Calculated properties

r²SCAN on HSE06 geometries predicts that oxygen replacing carbon paired with a vacant silicon site in 4H-SiC (4H polytype, charge state 0, S = 1, at the hexagonal C and quasi-cubic Si sites, approximately Cs symmetry) has a net spin magnetization summed over all C sites of 1.90 electrons, a net spin magnetization summed over all O sites of 0.00 electrons and a net spin magnetization summed over all Si sites of 0.10 electrons.
RPBE//rev-vdW-DF2 predicts that the (213) surface of VAl3 in I4/mmm (outer planes as cut: Al/Al/Al/V at depths of 0.0/0.4/0.7/1.1 Å, axes: 3.8 × 3.8 × 8.3 Å) (remark: not checked against measurements) has an E_surf (at mid-range chemical potentials) of 1.57 J m-2.
r²SCAN with semicore states predicts that an O atom (bonded to 1 In, 2 Ga and 1 Zn at 1.90 to 2.39 Å) in amorphous InGaZnO4 (cooled at 3 K/ps) (defect-free, quenched sample 8) (remark: such values missed their lab check; a learned potential made the glass) has a ¹⁷O NMR quadrupolar coupling parameter C_Q of -2.03 MHz.
scalar-relativistic LDA predicts that an isolated pair of neutral Na and Co atoms (lowest electronic state found, head-on collision, by centre-of-mass energy) (remark: not checked against measurements) has a closest-approach distance at 1 eV of 1.685 angstrom, a closest-approach distance at 3 eV of 1.534 angstrom, a closest-approach distance at 10 eV of 1.304 angstrom, a closest-approach distance at 30 eV of 1.080 angstrom, a closest-approach distance at 100 eV of 0.841 angstrom and a closest-approach distance at 300 eV of 0.614 angstrom.
rev-vdW-DF2 gives H loss from CH2NH2* to give CH2NH* and H* on the N-terminated (10-11) facet of epsilon-TaN (remark: this method missed its lab check) a transition-state energy relative to the adsorbed reactant of 0.90 eV.
r²SCAN+rVV10 gives monoclinic (P21/c) HfO2 with Al on 12.5% of the cation sites and compensating vacancies on 3.12% of the O sites (clamped to the polar phase's (111) plane at -2% biaxial strain, in its own lowest orientation, one quasi-random Hf28Al4O62 cell) a cell volume per cation of 33.55 Å^3 and a mean in-plane stress (tensile positive) of -2.6 GPa.
r²SCAN with semicore states gives an In atom (bonded to 6 O at 2.13 to 2.25 Å) in non-crystalline In-Zn oxide of metal composition In:Zn = 2:1 (defect-free quenched configuration #2) (remark: such values missed their lab check, which had only other elements; a learned potential made the glass) a ¹¹⁵In C_Q of 179 MHz.
r²SCAN ΔSCF predicts that an O atom (of a hydroxyl; neighbours In at 2.15 Å (which has 6 O), In at 2.18 Å (6 O), In at 2.54 Å (6 O); H at 0.993 Å; 0.99 Å from the defect) at interstitial H (charge +1; as a hydroxyl; nearest metals In at 2.6 Å, Zn at 2.6 Å, In at 2.7 Å, In at 2.9 Å and In at 3.0 Å) in non-crystalline In-Zn oxide of metal composition In:Zn = 1:1 (remark: a learned potential made the glass; includes a lasting rearrangement of the glass; without the cell's charged background, about 0.2 eV higher per unit of positive charge) has a core-electron binding energy shift ΔCEBE of O 1s from the O mean in the defect-free film of 1.39 eV.
PBEsol ΔSCF on r²SCAN+rVV10 geometries predicts that a C atom (in CH3; bonded to 3 H, and to Si of the surface) of reacted AlMe2(OiPr) (split into C4H10AlO (on Si) and CH3 (on Si)) on bare Si(100) in the p(2×2) buckled-dimer reconstruction (θ = 0.85 nm⁻²) (remark: not checked against measurements; other products may be lower) has a C 1s binding energy shift relative to C bonded to 3 H and Al in gas-phase AlMe2(OiPr) of -0.70 eV.
GGA-PBEsol predicts that migration of the tungsten interstitial in monoclinic HfO2 (path: the lowest for long-range travel along one line, charge +2) (remark: a change of spin could lower the barrier; a rival form or path lies close; not checked against measurements) has a migration volume (positive if pressure raises the barrier) of 4.0 Å^3, a slope of migration energy vs. tensile biaxial strain in the (001) plane of -189 meV/% and a strain sensitivity of the diffusion (migration) barrier, ∂Em/∂ε, uniaxial stress along [100], tension positive of -7 meV/%.
RPBE on r²SCAN+rVV10 geometries predicts that single sodium atom on free-standing graphene with a divacancy whose 4 rim atoms alternate N, O, N, ... (remark: not checked against measurements; leaving the opening costs more) has a through-sheet diffusion barrier from where the atom lands of 1.27 eV.
r²SCAN+rVV10 on rescaled rev-vdW-DF2 geometries predicts that outward diffusion of O at the Al-terminated θ-CuAl2(001) surface (1.4 O atoms/nm², from its most stable site 2.15 to 5 Å deep to that up to 2.15 Å deep) (remark: not checked against measurements) has an overall energy barrier without zero-point correction of 1.37 eV.